Calculated properties

Within PBEsol ΔSCF on r2SCAN+rVV10 geometries, a Cl atom (bonded to 2 Hf of the surface) of reacted SiMe2Cl2 (split into C2H6ClSi (on Hf and O) and Cl (on Hf)) on clean (-111)-oriented monoclinic HfO2 surface (surface coverage 0.76 nm⁻²) (remark: not checked against measurements; other products may be lower) is found to have a core-level Cl 2p3/2 binding-energy shift (relative to Cl bonded to Si in gaseous SiMe2Cl2) of -2.18 eV.
An ordered monolayer of the thiol C11H25NS (R-SH → RS* + H*, R = 11-aminoundecyl, H* on a surface anion) on bare (001)-oriented monoclinic WO3 surface (3.69 molecules/nm², 2 per cell) was studied in rev-vdW-DF2 (remark: this kind of calculation missed its lab check; such tilts were far too large; protons moved, so the layer isn't quite the equation's product), where its mean chain tilt from the substrate normal equals 50 °.
Within harmonic transition-state theory on rev-vdW-DF2, SiH3N(CH3)2(ads) → SiH2N(CH3)2(ads) + H(ads) on Si-terminated Mo3Si(110), N(CH3)2-precovered at 3.7 nm⁻² (surface cell area 1.35 nm²) (remark: this method missed its lab check on clean surfaces' barriers; the layer rearranges into a higher form than its reference, and a lower one may exist; the search may have missed a lower arrangement of the layer; any barrier to entering the layer is left out; may be too fast, as any rise to the separated fragments isn't counted) is found to have a log₁₀ of the reaction probability per gas-surface collision at 300 °C, without blocking by the layer of 0.0.
An As vacancy defect (Vac(As)) in zincblende AlAs (space group F-43m) (net spin moment: 0 μB for charge +3, 1 μB for charge +2) was studied in HISS (remark: one charge is never the lowest (negative U); such values missed their lab check), where its Franck–Condon energy EFC in final charge state +3, from the ground-state geometry of initial charge state +2 equals 0.61 eV, its HR factor, q = +3, starting at the q = +2 geometry equals 29, its ħω_eff, charge state q = +3, along the +3/+2 configuration coordinate equals 20 meV, its Franck–Condon energy EFC in final charge state +2, from the ground-state geometry of initial charge state +3 equals 0.44 eV, its HR factor, q = +2, starting at the q = +3 geometry equals 22 and its ħω_eff, charge state q = +2, along the +3/+2 configuration coordinate equals 20 meV.
Within r2SCAN+rVV10, one Ne atom in HfAl2O5 in the amorphous state (at one cell's bottleneck, in a ring of 2 Al, 2 Hf and 4 O atoms, centred 1.65 Å from the nearest atom of the undisturbed glass, closest contact Ne to Al 2.11 Å) (remark: a learned potential made the glass; bonds of the glass change) is found to have a jump distance of 4.7 Å, a largest net host-atom displacement for the hop across the barrier of 0.3 Å, a diffusion barrier of that individual hop from its less stable site, with coarser settings of 1.74 eV and a barrier height of that single hop above the lower of its two minima, at coarser numerical settings of 2.33 eV.
A Ga atom (bonded to 5 O at 1.86 to 2.02 Å; 2.4 Å from the defect's centre; at the interface) at an O vacancy (charge +2; 0.8 Å into the β-Ga2O3 from the interface) in a stack of amorphous Al2O3 on β-Ga2O3(-201) was studied in PBEsol ΔSCF on HSE06 geometries (remark: atoms' shifts narrowly missed their lab check; one small model of the interface; the glass has partly ordered; includes a wider rearrangement of the stack), where its Ga 2p core-level shift (CLS) relative to the mean line inside the defect-free β-Ga2O3 equals 1.01 eV, its initial-state part of the Ga 2p shift (relative to the mean line inside the β-Ga2O3 without the defect) equals 0.99 eV and its final-state (screening) part of the Ga 2p shift (relative to the mean line inside the β-Ga2O3 without the defect) equals 0.02 eV.
Within CCSD(T)//ωB97X-D3(BJ), the gas-phase dissociative electron attachment e⁻ + GeCl2(OMe2) → GeCl2⁻ + Me2O (remark: not checked against measurements) is found to have a 0 K thermochemical limit for the reaction of -0.74 eV.
the reaction ZrI* + H* → Zr* + HI* on Si-terminated ZrSi2(021) (axes c < a < b) was studied in rev-vdW-DF2 (remark: this method missed its lab check; the path's real top is probably higher; probably too high; only an estimate, as no saddle converged), where its E_act vs. separately adsorbed reactants equals 2.60 eV.
Within LC-ωPBE-D3(BJ)/SMD//B3LYP-D4, the aqueous reaction of H2SO5 with GeH(OH)2-GeH3 (a model cluster for germanium) that oxidizes the Ge–Ge bond (3 additional explicit water molecules, 1 M preassociated etchant, stepwise oxidation) (remark: this method missed its lab check; B3LYP-D4 and ωB97M-V disagree, so the saddle may be misplaced; ωB97M-V's barriers for Ge and SiGe are far above those from measured etch rates) is found to have a Gibbs free energy barrier at 25 °C (largest rise from the reactants or any preceding minimum) of 121.2 kJ/mol and a log10 of the Eyring rate constant per bond (s⁻¹) at 25 °C and 1 M preassociated etchant of -8.4.
cation-deficient wurtzite ZnO with 2.08% of cation sites vacant to compensate Zr on 2.08% of cation sites (zero external stress, random alloy modelled by one Zn46ZrO48 SQS, no domain walls) was studied in r2SCAN+rVV10 (remark: not checked against measurements), where its e33 equals 1.45 C/m², its e31 equals -0.62 C/m², its e15 equals -0.49 C/m² and its effective e31 of a clamped film equals -1.42 C/m².
Within r2SCAN+rVV10, the reaction N-AlMe(NH2)* + NH3 → N-Al(NH2)2* + CH4 (co-reactant's ligand exchange; following N-H* + AlMe3 → N-AlMe2* + CH4 and then N-AlMe2* + NH3 → N-AlMe(NH2)* + CH4; the grafted Al is bonded to one N and two NH2 of the surface) on β-Si3N4(0001) terminated with 6.0 NH2 and 6.0 NH groups per nm² (1.50 nm² supercell) is found to have an E_HOMO (slab, vs. vacuum, before reaction) of -4.55 eV, an energy of the slab's lowest unoccupied state relative to the vacuum level before reaction of -0.84 eV, an E_HOMO − E_vac of the slab after the reaction step with any gaseous product removed of -4.44 eV and an energy of the slab's lowest unoccupied state relative to the vacuum level after reaction and removal of any gas-phase product of -0.80 eV.
Within r2SCAN ΔSCF on r2SCAN+rVV10 geometries, a surface Si atom (bonded to 3 Si, and to F of the adsorbate; 2.0 Å below the adsorbate-free surface's top heavy atom) beside reacted XeF2 (split into Xe (with no bond to the surface), CH3F (with CH3 from the slab, with no bond to the surface) and F (on Si)) on CH3-terminated Si(111) (one CH3 per surface Si atom) (surface coverage 0.87 nm⁻²) (remark: its lab check passed, but had no case like this; other products may be lower) is found to have a Si 2p3/2 core-level binding energy (CLBE, from the surface's pre-adsorption vacuum level, aligned to one measured peak) of 104.22 eV, a Si 2p3/2 binding energy shift relative to the substrate peak of 1.18 eV, a Si 2p3/2 initial-state shift vs. the substrate line of 0.81 eV and a final-state contribution to the Si 2p3/2 core-level shift relative to the substrate peak of 0.37 eV.